Simulation summary

According to r2SCAN, wurtzite GaN with Lu on 8.33% of the cation sites ((0001) film at -1% biaxial strain, one quasi-random Ga44Lu4N48 cell, single domain) (remark: not checked against measurements) has an elastic stiffness constant C11 of 342 GPa, an elastic stiffness constant C12 of 145 GPa, an elastic stiffness constant C13 of 110 GPa, an elastic stiffness constant C33 of 359 GPa and an elastic stiffness constant C44 of 86 GPa.
According to rev-vdW-DF2 on r2SCAN+rVV10 geometries, one NH3 molecule in hydrogenated amorphous silicon (a-Si:H) containing 10% hydrogen (H12Si108 supercell) (remark: not checked against measurements; a learned potential made the glass; for the intact gas, which may also react with the glass; in some cells the gas only turns or shifts at the saddle, or the barrier is only a lower bound for its path, or a lower path may be missing, or the top is approximate, as no saddle converged, or what the saddle joins is unconfirmed, or another electronic state may be lower, or counted from a lower form of the glass) has a 5-cell median of the bottleneck energy on the easiest diffusion path through the glass, relative to the most stable site of 3.53 eV.
According to ωB97M-V//ωB97X-D3(BJ), the gas-phase dissociation CH3CF=CH2⁺ → CH2=CF + CH3⁺ (parent molecule: 2-fluoropropene) (remark: not checked against measurements) has a dissociation energy D_0 of 4.93 eV.
At the HSE06 level, a substitutional Cu impurity in diamond (C) (charge 0, spin 3/2, about Td symmetry, nucleus: C with 3 C at 1.50 Å and 1 Cu at 1.79 Å, 1.79 Å from the atom with the most spin, mean of 4 alike) shows an A_iso(¹³C) of 23.8 MHz, a ¹³C anisotropic hyperfine parameter b (A∥ = a + 2b) of 15.6 MHz, an atomic spin population (Voronoi partitioning) of 0.380 electrons, a N_s↑ − N_s↓ in the atom's PAW sphere of 0.018 electrons and a l = 1 component of the spin population in the atom's PAW sphere of 0.249 electrons.